Computed values

Within r2SCAN+rVV10, Al2BiAs (space group I-42d, No. 122) is found to have a volume per atom of 27 Å³/atom.
The (01-11) surface of Ti3TaGa2N2 (space group P3m1) was studied in r2SCAN meta-GGA, where its surface formation energy equals 2.0 J m⁻².
The (010) surface of In2S3 (space group Cc) was studied in r2SCAN meta-GGA, where its surface formation energy equals 0.4 J m⁻².
PbTiO4 (space group I4_1md, No. 109) was studied in r2SCAN+DMFT at 600 K, paramagnetic, where its largest single-axis instantaneous local moment from dynamical mean-field theory equals 1.11 μB, its maximum persistent local magnetic moment along one axis in the paramagnetic state (DMFT) equals 0.05 μB and its PM-phase electronic gap within DMFT equals 2.4 eV.
Ag2CdGeTe2Se2 (space group C2, No. 5) was studied in r2SCAN+rVV10, where its rigidity modulus equals 13 GPa and its Young modulus equals 36 GPa.
ZrTi2H4 (space group Fd-3m) was studied in PBEsol+DMFT at 600 K with a fixed double counting, where its proportion of states on the magnetic ions at the poorer edge of the DMFT band gap, defined as 0 if the gap is absent or set by a broad band equals 0.00 %.
ThTe (space group Pm-3m, No. 221) was studied in r2SCAN meta-GGA, where its total magnetic moment per atom equals 0.0 μB per atom.
Within r2SCAN meta-GGA, Y2FeRh3 (space group P6_3/mmc, No. 194) is found to have a maximum local magnetic moment of 3.21 μB, a saturation magnetisation μ_0M_s of 0.00 T, a magnitude of the spin polarisation of the Fermi-level density of states of 0.00 % and an energetic preference for ferromagnetism over the lowest-lying alternative ordering of -35.3 meV per magnetic atom.
Within r2SCAN meta-GGA, BaAl2H8 (space group P4/mnc, No. 128) (remark: the crystal is unstable) is found to have a ΔE for H2 release of -0.23 eV per molecule.
Within r2SCAN+U, GdBi3Fe4O12 (space group Pm) is found to have a density of 8.36 g/cm³ and an energy relative to the most stable decomposition products of 21 meV/atom.
Within r2SCAN meta-GGA, CuMnTeO6 (space group Pc, No. 7) is found to have a density of 6.11 g/cm³, an energy relative to the most stable decomposition products of 4 meV/atom and a cohesive energy of 4.22 eV/atom.
The (110) surface of LiBH3 (space group C2/m) was studied in r2SCAN+rVV10, where its ionization energy equals 6.0 eV.